First-principles data

We ran r²SCAN on tetragonal TaNi3 and found that its λ is 0.16, its share of the total EPC constant due to the three lowest-frequency phonon branches is 37 %, its superconducting T_c is 0.00 K, its superconducting critical temperature T_c (anisotropic calculation) is 0.00 K, its phonon-enhanced Sommerfeld coefficient is 4.0 mJ/(K² mol of formula units) and its spin-summed Fermi-level DOS is 0.37 per eV per atom.
When p-type conduction in Al2SiS (I-42d) is calculated with r2SCAN+SOC, the Seebeck coefficient α for a doping density of 1e+18/cm³ at 600 K is 750 μV/K, the Seebeck coefficient α for a doping density of 1e+19/cm³ at 600 K is 552 μV/K, the Seebeck coefficient α for a doping density of 1e+20/cm³ at 600 K is 358 μV/K and the Seebeck coefficient α for a doping density of 1e+21/cm³ at 600 K is 187 μV/K.
When AgGeSbO5 (C2/c) (at 600 K) is calculated with r²SCAN, the lattice thermal conductivity along the a axis is 1.8 W/m-K, the lattice thermal conductivity along the b axis is 1.4 W/m-K and the c-axis lattice thermal conductivity is 1.5 W/m-K.
When Ag3VSe3S (R3m) is calculated with r2SCAN+rVV10, the highest lattice vibrational frequency is 409 cm^-1, the highest Γ-point LO phonon wavenumber is 405 cm^-1, the centroid of the phonon DOS is 159 cm^-1, the Debye temperature from the mean phonon frequency is 305 K, the largest phonon DOS gap is 74 cm^-1 and the energy of zero-point lattice vibrations is 29.6 meV per atom.
When Ba2Mg3F10 (C2/m) is calculated with r²SCAN, the vibrational free energy at 50 K is 50 meV per atom, the vibrational free energy at 100 K is 48 meV per atom, the vibrational free energy at 200 K is 36 meV per atom, the vibrational free energy at 298 K is 15 meV per atom, the vibrational free energy at 600 K is -89 meV per atom and the vibrational free energy at 1000 K is -284 meV per atom.
When BaAlF6 (R-3m) is calculated with r²SCAN (remark: without LO-TO splitting), the top zone-centre optical mode is 588 cm^-1.
When the Sc 2p3/2 core level of ScGe2 (Cmcm) is calculated with HSE, the core-level binding energy referenced to the Fermi level is 398.24 eV.
We ran r²SCAN on MgSi23 (Pm-3n) (at 600 K) and found that its phonon frequency below which 50% of the heat is carried for a grain size of 100 nm is 126 cm^-1 and its phonon frequency below which 90% of the heat is carried for a grain size of 100 nm is 265 cm^-1.
When holes in half-Heusler MgCuBi (F-43m) is calculated with HSE06+SOC, the Seebeck coefficient α for a doping density of 1e+18/cm³ at 900 K is -8 μV/K, the Seebeck coefficient α for a doping density of 1e+19/cm³ at 900 K is -8 μV/K, the Seebeck coefficient α for a doping density of 1e+20/cm³ at 900 K is -7 μV/K and the Seebeck coefficient α for a doping density of 1e+21/cm³ at 900 K is -1 μV/K.
We ran HSE06+SOC on SrMg3Si2 (C2/m) and found that its intrinsic charge-carrier density (n_i, 300 K) is 1.7e+21 cm⁻³, its intrinsic charge-carrier density (n_i, 600 K) is 1.7e+21 cm⁻³ and its intrinsic charge-carrier density (n_i, 900 K) is 1.7e+21 cm⁻³.
When MnPS3 (C2/m) is calculated with r2SCAN+rVV10, the P–S nearest-neighbor distance is 2.03 Å and the Mn–S nearest-neighbor distance is 2.60 Å.
We ran r²SCAN on LiTaTeO6 (R3) and found that its average Li vibrational frequency ω_av is 356 cm^-1, its average Ta vibrational frequency ω_av is 183 cm^-1, its average Te vibrational frequency ω_av is 268 cm^-1 and its average O vibrational frequency ω_av is 466 cm^-1.